Computed values

ordered AlAs<sub>0.5</sub>Sb<sub>0.5</sub> (R3m) by SCAN -> effective mass of electrons 0.11 m_e
ZrS<sub>3</sub>, ultrathin sheet by DFT (r2SCAN) -> effective mass of electrons 0.56 m_e